Simulation summary

When oxygen interstitial close to the amorphous Al2O3/amorphous InGa3Zn2O8 interface (6.9 Å into the amorphous InGa3Zn2O8 from interface 2, bonded to 2 O at charge +2, bonded to 1 Ga + 2 In at charge -2) is calculated with TASK (remark: one site in one model; the same calculation in HSE06 missed its lab check), the transition level above valence band of amorphous InGa3Zn2O8 (+2/+1) is 0.15 eV and the transition level above valence band of amorphous InGa3Zn2O8 (+1/0) is 0.88 eV.

We ran TASK on In on Hf's site near the interface of amorphous HfO2 on amorphous InGa3Zn2O8 (5.7 Å into the amorphous HfO2 from interface 2, at a site bonded to 7 O) (remark: one site in one model; one charge is only metastable; the glass itself may hold the carrier; includes a wider rearrangement of the stack; involves a charge at which the stack's own anions bond to each other; not converged with the cell's size; the same calculation in HSE06 missed its lab check) and found that its transition level above valence band of amorphous InGa3Zn2O8 (+1/-1) is -0.11 eV.